rocksalt Al0.75Sc0.25N co-doped with 4.17% Hf on the cation sublattice and 4.17% C on the anion sublattice, σ = 0, single SQS configuration, Al34Sc12Hf2C2N46 / r²SCAN+rVV10 / Al effective coordination number: 5.8 / mean bond length around Al: 2.067 Å / Sc effective coordination number: 5.9 / mean bond length around Sc: 2.166 Å / Hf effective coordination number: 5.9 / mean bond length around Hf: 2.150 Å
layered hexagonal phase of AlN containing zinc at 16.7% and hafnium at 16.7% of the cation sites, constrained to stay flat, +2% biaxial strain relative to the wurtzite phase's (0001) plane, one Al32Zn8Hf8N48 SQS cell / r²SCAN+rVV10 / Al effective coordination number: 3.7 / mean bond length around Al: 1.885 Å / Zn effective coordination number: 3.7 / mean bond length around Zn: 1.997 Å / Hf effective coordination number: 4.4 / mean bond length around Hf: 2.052 Å
layered hexagonal (held flat) AlN with Mg on 8.33% of the cation sites and Si on 8.33% of the cation sites, clamped to the wurtzite phase's (0001) plane at +3% biaxial strain, one quasi-random Al40Mg4Si4N48 cell / r²SCAN+rVV10 / Al effective coordination number: 4.2 / mean bond length around Al: 1.894 Å / Mg effective coordination number: 4.4 / mean bond length around Mg: 2.004 Å / Si effective coordination number: 4.2 / mean bond length around Si: 1.803 Å
monoclinic (P21/c) HfO2 with Al on 9.38% of the cation sites and P on 9.38% of the cation sites, stress-free, one quasi-random Hf26Al3P3O64 cell / r²SCAN+rVV10 / Al effective coordination number: 5.2 / mean bond length around Al: 1.919 Å / Hf effective coordination number: 6.3 / mean bond length around Hf: 2.107 Å / P effective coordination number: 4.0 / mean bond length around P: 1.550 Å